DFT results

Y₂SSe₂ (Immm) | DFT (PBEsol) | transverse speed of sound in a polycrystal 2.387 km/s | elastic Debye temperature 264.1 K
LaGaOTe₂ (Pca2₁) | r2SCANh | theoretical band gap 1.12 eV
VIr2Rh (P4/mmm), +2% biaxial strain in the (110) plane, other dimensions held | HSE06 hybrid DFT | theoretical band gap 0.00 eV
HfPd₆Cd (P4/mmm) | rMS-RPBEl | density of states within about 0.2 eV of the Fermi level 0.755 states/eV per atom
La₃CoSb (Pm3̄m) | optB88-vdW | density of states within about 0.2 eV of the Fermi level 0.880 states/eV per atom
Li2Ga2S3Se (C2) | SCAN | mean electron mass 0.34 m_e
Nb₆C₂ON₃ (Cm) | MS-PBEl | density of states within about 0.4 eV of the Fermi level 0.150 states/eV per atom
PdPtTe₂ (C2/m) | DFT (PBEsol) | density 10.89 g/cm³ | mean distance to the nearest neighbour 2.780 Å | mean distance from Pd to its 8 nearest neighbours 2.809 Å | mean distance from Pt to its 8 nearest neighbours 2.780 Å
Pb₃Ge₂Si (P3m1) | r2SCAN+rVV10 | energy of formation 0.32 eV/atom
MoZn₂Al (P4/mmm), [100]–[001] shear strain: +3% | HSE06 hybrid DFT | theoretical band gap 0.00 eV
Ga₄BSb₅ (R3m) | DFT (PBEsol) | lowest optical phonon at the zone centre (negative if imaginary) 33.68 cm⁻¹
Mo₄Al (I4/m) | DFT (PBEsol) | resistivity times mean free path, ρλ (in the basal plane) 13.38 10⁻¹⁶ Ω m² | resistivity times mean free path, ρλ (along c) 12.50 10⁻¹⁶ Ω m² | Poisson's ratio (Hill average) 0.294 | longitudinal speed of sound in a polycrystal 6.564 km/s | transverse speed of sound in a polycrystal 3.546 km/s | elastic Debye temperature 476.3 K
Ni3Zn3Ga (R-3m) | WC (remark: doubtful) | density of states within about 0.2 eV of the Fermi level 0.345 states/eV per atom
CaSc₂Pt₃ (P4/mmm) | AM05 | density of states within about 0.2 eV of the Fermi level 0.540 states/eV per atom
AgAu2TeSe3I (Cm), +1.5% uniaxial strain along [001] | RS-DDH | theoretical band gap 1.34 eV
Hf₅AlN₄ (I4/m), pressure: 6 GPa | PET-MAD-S 1.6 (machine-learned potential) (remark: without LO-TO splitting) | top optical phonon 595 cm-1